| Formula | Case | Theory | Remark | Result |
|---|---|---|---|---|
| Al(CH3CH(CH2)CH3)2(dmap) adsorbed on Al-terminated Ni2Al3(10-11) | dmap: 1-dimethylamino-2-propoxide | detailed balance with unit sticking on optB88-vdW//rev-vdW-DF2 | the same calculation in rev-vdW-DF2 missed its lab check on binding energies | log10 of the desorption rate constant in s⁻¹ at 200 °C -2.9; log10 of the desorption rate constant in s⁻¹ at 300 °C 1.0; log10 of the desorption rate constant in s⁻¹ at 400 °C 3.7 |
| SiHCl3(ads) on the mixed Ni–Si termination of NiSi(010) (unit cell edges b < a < c) | - | detailed balance with unit sticking on rev-vdW-DF2 | this method missed its lab check on binding energies; some starts fell apart, so it may be short-lived | log10 of the desorption rate constant in s⁻¹ at 200 °C 6.6; log10 of the desorption rate constant in s⁻¹ at 300 °C 8.4; log10 of the desorption rate constant in s⁻¹ at 400 °C 9.6 |
| Al(N(CH3)2)Cl2 adsorbed on Al-terminated NiAl(100) | - | detailed balance with unit sticking on optB88-vdW//rev-vdW-DF2 | the same calculation in rev-vdW-DF2 missed its lab check on binding energies | log10 of the desorption rate constant in s⁻¹ at 200 °C -14.7; log10 of the desorption rate constant in s⁻¹ at 300 °C -9.0; log10 of the desorption rate constant in s⁻¹ at 400 °C -5.0 |
| SiCl2 on a tetragonal MoSi2(110) surface terminated by both Mo and Si atoms | - | detailed balance with unit sticking on r2SCAN+rVV10//rev-vdW-DF2 | the same calculation in rev-vdW-DF2 missed its lab check on binding energies | log10 of the desorption rate constant in s⁻¹ at 200 °C -13.1; log10 of the desorption rate constant in s⁻¹ at 300 °C -7.9; log10 of the desorption rate constant in s⁻¹ at 400 °C -4.2 |
| Zn(C2H5)F adsorbate on Pt(111) | - | detailed balance with unit sticking on rev-vdW-DF2 | this method missed its lab check on binding energies | log10 of the desorption rate constant in s⁻¹ at 200 °C 4.4; log10 of the desorption rate constant in s⁻¹ at 300 °C 6.4; log10 of the desorption rate constant in s⁻¹ at 400 °C 7.7 |
| Cu(Me-amd) adsorbed on Al/Cu-terminated θ-CuAl2(101) | Me-amd: N,N'-dimethylacetamidinate | detailed balance with unit sticking on rev-vdW-DF2 | this method missed its lab check on binding energies | log10 of the desorption rate constant in s⁻¹ at 200 °C -30.2; log10 of the desorption rate constant in s⁻¹ at 300 °C -21.6; log10 of the desorption rate constant in s⁻¹ at 400 °C -15.6 |
| CH2CCHCHCHCCH adsorbate on Rh(100) | - | detailed balance with unit sticking on optB88-vdW//rev-vdW-DF2 | the same calculation in rev-vdW-DF2 missed its lab check on binding energies | log10 of the desorption rate constant in s⁻¹ at 200 °C -44.7; log10 of the desorption rate constant in s⁻¹ at 300 °C -33.1; log10 of the desorption rate constant in s⁻¹ at 400 °C -25.0 |
| CpH adsorbed on Al/Ru-terminated RuAl(110) | - | detailed balance with unit sticking on rev-vdW-DF2 | this method missed its lab check on binding energies | log10 of the desorption rate constant in s⁻¹ at 200 °C -3.7; log10 of the desorption rate constant in s⁻¹ at 300 °C 0.1; log10 of the desorption rate constant in s⁻¹ at 400 °C 2.7 |
| Si-terminated HfSi(210) (lattice constants b < c < a) with adsorbed C2H4 | - | detailed balance with unit sticking on r2SCAN+rVV10//rev-vdW-DF2 | the same calculation in rev-vdW-DF2 missed its lab check on binding energies | log10 of the desorption rate constant in s⁻¹ at 200 °C 6.6; log10 of the desorption rate constant in s⁻¹ at 300 °C 8.1; log10 of the desorption rate constant in s⁻¹ at 400 °C 9.1 |
| adsorbed cyclo[C(CH3)(SiI3)CHCHCHCH] on Si-terminated ZrSi2(021) (lattice setting c < a < b) | - | detailed balance with unit sticking on rev-vdW-DF2 | this method missed its lab check on binding energies | log10 of the desorption rate constant in s⁻¹ at 200 °C 6.7; log10 of the desorption rate constant in s⁻¹ at 300 °C 9.0; log10 of the desorption rate constant in s⁻¹ at 400 °C 10.6 |
| Al(C2H5)2F on Al-terminated D0₂₃-ZrAl3(110) | - | detailed balance with unit sticking on r2SCAN+rVV10//rev-vdW-DF2 | the same calculation in rev-vdW-DF2 missed its lab check on binding energies; some starts fell apart, so it may be short-lived | log10 of the desorption rate constant in s⁻¹ at 200 °C -1.7; log10 of the desorption rate constant in s⁻¹ at 300 °C 1.7; log10 of the desorption rate constant in s⁻¹ at 400 °C 4.2 |
| Al(Me-amd)(C2H5)2 on the Al/Rh-terminated RhAl(110) surface | Me-amd: N,N'-dimethylacetamidinate | detailed balance with unit sticking on optB88-vdW//rev-vdW-DF2 | the same calculation in rev-vdW-DF2 missed its lab check on binding energies | log10 of the desorption rate constant in s⁻¹ at 200 °C 1.8 |